[PET-OMAD-S (machine-learned potential)] YScInN3 (P3m1, No. 156): enthalpy of formation = -1.24 eV/atom
[GGA-PBEsol] TaHfSi2 (P2_1/m, No. 11): enthalpy of formation = -0.68 eV/atom